Computed values

* NaTlP₂O₇ (P1̄): r2SCAN meta-GGA hole effective mass at 11° from the b axis 4.1 m_e, hole mass mh at 9 degrees from [11̄1] 7.2 m_e, hole mass mh at 13 degrees from [101̄] 17 m_e
* Cs₂CrBr₂Cl₂ (Cmce): r2SCAN+U+rVV10 mean Bader charge on cesium atoms 0.85 e, mean Bader charge on chromium atoms 1.33 e, mean Bader charge on bromine atoms -0.74 e, mean Bader charge on chlorine atoms -0.77 e
* Cu₂Te₃ (C2/m): r2SCAN+rVV10 enthalpy of formation 0.00 eV atom⁻¹
* K₂NaGdF₆ (Fm3̄m): r2SCAN meta-GGA mean atomic volume 17.1 Å^3/atom